Simulation summary

According to derived from HSE06, and from the study of a defect (r²SCAN, against HSE06's band edges, with one trapped carrier's self-interaction removed), Be on B's site in CaGe(BO3)2 (R-3) has an impurity acceptor level depth, measured from the closest band edge of 2.03 eV. According to derived from HSE06, and from the study of a defect (r²SCAN, against HSE06's band edges, with one trapped carrier's self-interaction removed), Li on Mg's site in Mg3B2N4 (P42/nnm) has an impurity acceptor level depth, measured from the closest band edge of 1.66 eV. At the derived from HSE06, and from the study of a defect (r²SCAN, against HSE06's band edges, with one trapped carrier's self-interaction removed) level, B incorporated on the Si sublattice in CsAlSi₄Te₁₀ (I4̄) shows an impurity acceptor level depth, measured from the closest band edge of 1.01 eV. According to derived from HSE06, and from the study of a defect (r²SCAN, against HSE06's band edges), Be incorporated on the Al sublattice in InGaAl₂N₄ (I4̄) has an impurity acceptor level depth, measured from the closest band edge of 1.02 eV. According to derived from HSE06, and from the study of a defect (r²SCAN, against HSE06's band edges, with one trapped carrier's self-interaction removed), Zr on Nb's site in AcNbO4 (I41/a) has an impurity acceptor level depth, measured from the closest band edge of 1.34 eV. According to derived from HSE06, and from the study of a defect (r²SCAN, against HSE06's band edges, with one trapped carrier's self-interaction removed), Be incorporated on the Al sublattice in Na₂Ag₂GaAl₃O₈ (P1) has an impurity acceptor level depth, measured from the closest band edge of 1.52 eV. At the derived from HSE06, and from the study of a defect (r²SCAN, against HSE06's band edges, with one trapped carrier's self-interaction removed) level, Sb incorporated on the Te sublattice in Rb₃TlCu₂Nb₂O₂Te₆ (P2₁) shows an impurity acceptor level depth, measured from the closest band edge of 0.97 eV. At the derived from HSE06, and from the study of a defect (r²SCAN, against HSE06's band edges, with one trapped carrier's self-interaction removed) level, Ge incorporated on the As sublattice in CsAlAs₂Se₅ (P1) shows an impurity acceptor level depth, measured from the closest band edge of 1.06 eV. According to derived from HSE06, and from the study of a defect (r²SCAN, against HSE06's band edges, with one trapped carrier's self-interaction removed), Si on V's site in AcVO4 (I41/amd) has an impurity acceptor level depth, measured from the closest band edge of 1.77 eV. According to derived from HSE06, and from the study of a defect (r²SCAN+rVV10, against HSE06's band edges, with one trapped carrier's self-interaction removed), Ga on Ge's site in GeS2 (P21/c) has an impurity acceptor level depth, measured from the closest band edge of 0.98 eV. At the derived from HSE06, and from the study of a defect (r²SCAN, against HSE06's band edges, with one trapped carrier's self-interaction removed) level, Sn incorporated on the Sb sublattice in CsSbSe₂ (C2/c) shows an impurity acceptor level depth, measured from the closest band edge of 1.12 eV. At the derived from HSE06, and from the study of a defect (r²SCAN, against HSE06's band edges, with one trapped carrier's self-interaction removed) level, Ga incorporated on the Ge sublattice in RbSr₂Y₂Ge₂O₈(AsO₄) (I4₁/acd) shows an impurity acceptor level depth, measured from the closest band edge of 1.84 eV. At the derived from HSE06, and from the study of a defect (r²SCAN, against HSE06's band edges, with one trapped carrier's self-interaction removed) level, Li incorporated on the Mg sublattice in Mg₃Al₂N₄ (C2/c) shows an impurity acceptor level depth, measured from the closest band edge of 0.69 eV. At the derived from HSE06, and from the study of a defect (r²SCAN, against HSE06's band edges, with one trapped carrier's self-interaction removed) level, Li incorporated on the Zn sublattice in Rb₁₂Zn₁₇GeS₂₄ (C2) shows an impurity acceptor level depth, measured from the closest band edge of 1.30 eV. At the derived from HSE06, and from the study of a defect (r²SCAN, against HSE06's band edges, with one trapped carrier's self-interaction removed) level, Ge incorporated on the As sublattice in KTlAl₂As₄S₁₀ (P1) shows an impurity acceptor level depth, measured from the closest band edge of 1.18 eV. At the derived from HSE06, and from the study of a defect (r²SCAN, against HSE06's band edges) level, B incorporated on the Si sublattice in Ca₁₂Ga₈Al₃Si₁₂AsN₃₆ (P1) shows an impurity acceptor level depth, measured from the closest band edge of 1.55 eV.